Calculated properties

formula  symmetry  case  theory  remark  result
Ba3Sr2Sb3  P63/mcm  v_Sb^{×} center, 32-atom host supercell, chemical potentials taken from the elemental phases  DFT (PBEsol)  -  formation enthalpy 3.3 eV
LiSrBi(100) slab  P4/nmm  film 12.0 angstroms in thickness  DFT (PBEsol)  -  calculated E_g (direct) 0.258 eV
A15 Nb3Ir  -  W_Ir center, substitution level 1/8  r2SCAN+SOC  -  density of electronic states g(E) within roughly 0.4 eV on either side of the Fermi level 0.666 states/eV per atom
Ba2Nb5O9  P4/mmm  Gd_Ba center, substitution level 1/4  r2SCAN meta-GGA  -  density of electronic states g(E) within roughly 0.4 eV on either side of the Fermi level 0.384 states/eV per atom; spin polarization around the Fermi energy -39.91 %; total spin magnetic moment of the cell 6.841 μ_B; largest local magnetic moment (spin contribution) 6.866 μ_B
MoVS3Se  P3m1  Bi_V center (next to 6 S), substitution level 1/6  rVV10  -  density of electronic states g(E) within roughly 0.4 eV on either side of the Fermi level 0.255 states/eV per atom; spin polarization around the Fermi energy -16.20 %; total spin magnetic moment of the cell 2.828 μ_B; largest local magnetic moment (spin contribution) 0.851 μ_B
SnPt2Se6  P-31m  atomically thin sheet, 1-layer-thick film  r2SCAN meta-GGA  doubtful  harmonic average of the effective mass of holes over crystal directions 0.878 mₑ
HfVS2Se2  -  Cr_V center in a sheet, substitution level 1/6  r2SCAN meta-GGA  -  workfunction 6.0 eV
MgHgZn2Se4  I-42m  -  DFT-LDA  -  calculated VBM–CBM gap 0.7 eV
Nb5TiC6  C2/m  v_Nb^{×} center (site 3 of 3), 36-site supercell  BEEF-vdW  -  density of electronic states g(E) within roughly 0.4 eV on either side of the Fermi level 0.310 states/eV per atom
Ti2MoAl  P4/mmm  (110) surface, 11.4 Å film  MACE-MPA-0 (machine-learned potential)  -  γ_surf 2.0 J/m²
TaFe(110) slab  Pm-3m  film 8.6 angstroms in thickness  HISS  doubtful  workfunction 4.5 eV
Ta4ReWMn2  Pmm2  -  HSE06 hybrid DFT  -  calculated VBM–CBM gap 0.0 eV
CaPtPdGa2  I-4m2  v_Ca^{×} center, 25-site supercell  DFT (PBEsol)  -  density of electronic states g(E) within roughly 0.4 eV on either side of the Fermi level 0.444 states/eV per atom
RbSO2H  C2/m  F_O center (site 2 of 3), substitution level 1/16  SevenNet-0+D3(BJ) (machine-learned potential)  -  substitution energy 0.0 eV
Ag2CdGeS4  I-4  -  r2SCAN meta-GGA  -  volume per atom 23 Å^3/atom
L21 ScCu2Al(110) slab  -  film 8.7 angstroms in thickness  MACE-MPA-0 (machine-learned potential)  -  γ_surf 1.4 J/m²